DFT results

Calculations on hexagonal Au1 Co1 Se2 [P63/mmc] (lattice fixed to that of AuCoS2) with PBEsol+DMFT yield a largest screened d-shell local moment in the paramagnetic phase of 0.058 μB, an instantaneous d-shell moment (maximum over sites) of 1.253 μB and a quasiparticle mass enhancement factor m*/m_b of 1.133.